Calculated properties

When cubic AlCoNbRu [#216] is calculated with DFT-r2SCAN, the average volume per atom is 14.0 Å^3/atom.
When tetragonal FeRhSc2 [#123] is calculated with DFT-r2SCAN, the average volume per atom is 16.7 Å^3/atom.
We ran DFT-r2SCAN on hexagonal C2GeNTa4 [#187] and found that its average volume per atom is 12.6 Å^3/atom.
When CsBiCo2Br8 [R-3] is calculated with r2SCAN+U+rVV10, the average volume per atom is 32.3 Å^3/atom.